* HfZrO4 (No. 65), Re replacing Hf (ReHf): G0W0 from r²SCAN + r²SCAN relaxation energies (remark: spin-orbit coupling matters here, and is left out; less sure for a partly filled d or f shell; the host's gap may be too narrow; not converged with the cell's size; not checked against measurements) (2+/3+) CTL above the VBM 1.65 eV
* alpha-GaN, As replacing N neighboring Mn replacing Ga (AsN–MnGa), charge +2, spin 1, about C3v symmetry, nucleus: Ga with 4 N at 1.94 to 1.98 Å, 4.75 Å from the atom with the most spin: PBEsol on HSE06 geometries (remark: the isotropic part lacks core polarization) isotropic hyperfine parameter a(⁶⁹Ga) 1.39 MHz, anisotropic part (A∥ − a_iso)/2 of the ⁶⁹Ga hyperfine interaction 0.28 MHz
* hydroxylated α-Al2O3(0001) (15.3 bridging OH/nm²), Si atom (in a molecule with no bond to the surface; bonded to O and 3 C) of intact adsorbed SiMe3(OEt), at a coverage of 0.73/nm²: r²SCAN on r²SCAN+rVV10 geometries ground-state q_Bader(Si) 2.91 e, final-state Bader charge of Si, including the core-hole charge 2.21 e, Bader electrons gained by the adsorbate upon core-hole creation (overestimates the charge transfer) 0.06
* dissociation of adsorbed SiH3N(CH3)2 into adsorbed SiH2N(CH3)2 and adsorbed H on Ni-terminated δ-Ni2Si(100), axes ordered b < a < c, at a PF3 precoverage of 2.9 nm⁻², lateral cell area: 1.05 nm²: harmonic transition-state theory on r²SCAN+rVV10//rev-vdW-DF2 (remark: the same calculation in rev-vdW-DF2 missed its lab check on clean surfaces' barriers; the layer rearranges into a higher form than its reference, and a lower one may exist; an adsorbed state may be short-lived; it may split as it lands; may be too fast, as any rise to the separated fragments isn't counted) log10 of the rate constant of the forward reaction in s⁻¹ at 200 °C 13.0, log10 of the rate constant of the forward reaction in s⁻¹ at 300 °C 13.1, log10 of the rate constant of the forward reaction in s⁻¹ at 400 °C 13.1
* product-side complex on the gas-phase ligand-exchange pathway from W(CH3)F5 + Al(CH3)3 to W(CH3)2F4 + Al(CH3)2F, spin-zero state: ωB97X-D3(BJ) entropy with respect to the infinitely separated reactants (298 K, 1 bar) -212.0 J/(mol K), F–Al distance for the extra bond between the two reactants 1.82 Å, Mayer bond order of the extra fluorine–aluminum bond connecting the two reactant fragments 0.57, net Hirshfeld charge on the first reactant moiety -0.07 e
* a regular Si-O bond near the interface of SiO2 on the polar faces of Al0.25Ga0.75N, 1.4 Å into the amorphous SiO2 from interface 2, the N face, (000-1), of Al0.25Ga0.75N against SiO2, total charge 0, reaction: Si-O + H2 → Si-H + H-O: r²SCAN+rVV10 (remark: one path at one site in one model; the bonds that change differ from those named; the reactants have a lower arrangement; the products have a lower arrangement; not checked against measurements) ΔE_rxn 1.81 eV
* cubic GaP, vacant P site (VP), M_tot = 0 μ_B at q = -1, M_tot = 1 μ_B at q = -2: r2SCAN (remark: one charge is never the lowest (negative U); such values missed their lab check) emission linewidth at 0 K for hole capture by the -2 charge state 0.18 eV
* a free-standing (100) film of 8 cation layers cut from rock salt (Fm-3m) ZnO, 2×2 cell, with 2 HF taken up on each face per 36 Å² cell: r²SCAN+rVV10 (remark: not checked against measurements) mean Bader charge of the cations in cation layer 1, counted inward from the surface and averaged over the two faces 1.33 e, mean Bader charge of the cations in cation layer 2, counted inward from the surface and averaged over the two faces 1.33 e, mean Bader charge of the cations in cation layer 3, counted inward from the surface and averaged over the two faces 1.32 e, mean Bader charge of the cations in cation layer 4, counted inward from the surface and averaged over the two faces 1.32 e
* otherwise unpassivated AlAs(110) surface, reaction H2(g) + Cl* → H* + HCl(g) (exchange with a surface group; the molecule's H atom bonds to the surface group's Cl atom, and the rest of the molecule stays on the surface) at a surface Al atom, H bonded to a neighbouring As, A = 1.36 nm² per cell: r²SCAN+rVV10 (remark: the saddle covers only part of the step) ΔZPE‡ (transition state minus adsorbed state) -0.03 eV, ΔZPE of the transition state relative to the separated reactants 0.04 eV
* TaN (P-6m2), dissolved Ge, rich limits set by the pure elements or spontaneous vacancies, ignoring other compounds: optB86b-vdW on r²SCAN geometries (remark: not checked against measurements) Ta-rich equilibrium activation enthalpy of interstitial diffusion, with its most stable site as the zero of energy 9.00 eV, N-rich equilibrium activation enthalpy of interstitial diffusion, with its most stable site as the zero of energy 11.52 eV
* zinc-blende ZnS (F-43m), Sn on Zn's site next to a vacancy of Zn, in the lowest form on its migration path: r2SCAN (remark: a rival form or path lies close; not checked against measurements) defect relaxation volume for q = 0 3.4 Å3
* HF-modified H-Si(110) (originally one H on each top Si, 2.4 HF/nm² added), recoil ejection of H from the surface, primary knock-on atom H, 0.70 Å deeper than the outermost atom, 1 H–Si bond to the slab, directed along the normal toward vacuum, 1.25 nm² cell, 0 K: r²SCAN molecular dynamics (remark: not checked against measurements) estimated outward kinetic energy of the ejected H atom after a recoil of 3.897 eV 0.11 eV, estimated outward kinetic energy of the ejected H atom after a recoil of 5.397 eV 1.67 eV
* an N vacancy near the interface of Si3N4 on the polar faces of GaN, 3.7 Å into the amorphous Si3N4 from interface 2, the N face, (000-1), of GaN against Si3N4, at a site bonded to 3 Si: HSE06 (remark: one site in one model) spin-only total magnetic moment of the supercell, charge state -1 0.00 Bohr magnetons, closest Si–Si distance across the vacancy at charge -1 2.25 Å
* Al7BN8 (No. 8), Ce replacing Al (CeAl), chemically ordered alloy, 4b site, 4 N neighbors, mean bond length 1.90 Å: r²SCAN with HSE06 band edges (remark: not checked against measurements) highest stable charge state 2 e
* bare Ir(111) surface, gain peak (mostly the antisymmetric C-H stretch of CH3 bonded to Si) in the infrared difference spectrum (after less before, reacting groups only, field normal to the surface, 20 cm-1 line width) of the step SiMe3* → SiMe2* + Me* (earlier: SiMe3(NMe2) dissociates at its bond to NMe2), A_cell = 1.0 nm²: r²SCAN+rVV10 (remark: such values missed their lab check in r2SCAN+rVV10; the product may have lower forms) harmonic frequency 3045 cm^-1
* AlN, layered hexagonal, buckling suppressed by constraint, cation-site dopants Mg (8.33%) and Ti (8.33%), in-plane cell vectors of the wurtzite phase's (0001) plane scaled by +2% biaxial strain, one special quasi-random Al40Mg4Ti4N48 cell: HSE06 on r²SCAN+rVV10 geometries (remark: not checked against measurements) valence-band edge referenced to that of the wurtzite film, with anion-site alignment 0.91 eV, lowest unoccupied eigenvalue with the wurtzite film's set to zero (anion alignment) 0.07 eV